## HgCdSTe (R3m, no. 160), neutral Cd-on-Hg antisite defect, 28-atom cell, μ_i = μ_i(pure element)
DFT (r2SCAN) results
defect formation enthalpy ΔH_f: -1.04 eV

## InGa3Sb4 (R3m, no. 160), neutral vacant Sb site (site 1 of 8), 48-atom cell, μ_i = μ_i(pure element)
SOGGA results
remark: doubtful: it includes the strain energy of another functional's geometry
defect formation enthalpy ΔH_f: 2.82 eV

## Ba3CuIn (C2/m, no. 12), neutral vacant Ba site (4-fold site), 30-atom cell, μ_i = μ_i(pure element)
hybrid DFT (HSE06) results
remark: doubtful: it includes the strain energy of another functional's geometry
defect formation enthalpy ΔH_f: 1.08 eV

## Cs2MgCrH6 (P-3m1), neutral Cs interstitial, 30-atom cell, from the pure elements
DFT-PBEsol results
remark: doubtful: a label or description may not fit the structure that was computed
defect formation enthalpy ΔH_f: 1.98 eV

## CdZnSSe (R3m), neutral Zn vacancy (site 2 of 4), 48-atom cell, from the pure elements
r2SCAN+D3(BJ) results
defect formation enthalpy ΔH_f: 4.18 eV

## Si5C3 (P3m1, no. 156), neutral C-on-Si antisite defect (site 5 of 5), Si-rich environment, 32 atoms per supercell
hybrid DFT (HSE06) results
remark: doubtful: it includes the strain energy of another functional's geometry
defect formation enthalpy ΔH_f: 3.74 eV

## PtCu6 (R-3m, no. 166), neutral vacant Cu site (site 1 of 3), Cu-rich environment, 28 atoms per supercell
hybrid DFT (HSE06) results
remark: doubtful: it includes the strain energy of another functional's geometry
defect formation enthalpy ΔH_f: 0.83 eV

## AlBN2 (P-4m2, no. 115), neutral vacant B site, 32-atom cell, μ_i = μ_i(pure element)
DFT (LDA) results
remark: doubtful: it includes the strain energy of another functional's geometry
defect formation enthalpy ΔH_f: 6.68 eV

## V3Au2 (I4/mmm, no. 139), neutral vacant vanadium site (8-fold site), Au-rich environment, 25 atoms per supercell
PET-OMat-S (machine-learned potential) results
defect formation enthalpy ΔH_f: 2.05 eV

## CuIn (I4/m, no. 87), neutral He in an interstitial position, In-rich environment, 24 atoms per supercell
r2SCAN+SOC results
remark: doubtful: it includes the strain energy of another functional's geometry
defect formation enthalpy ΔH_f: 0.92 eV

## Y2RuCoSi2 (P-4m2, no. 115), neutral H in an interstitial position, 24-atom cell, μ_i = μ_i(pure element)
DFT (r2SCAN) results
defect formation enthalpy ΔH_f: -0.68 eV

## ScNi2Zn (P4/mmm, no. 123), neutral Zn-on-Ni antisite defect, 32-atom cell, μ_i = μ_i(pure element)
OFR2 results
remark: doubtful: it includes the strain energy of another functional's geometry
defect formation enthalpy ΔH_f: 0.53 eV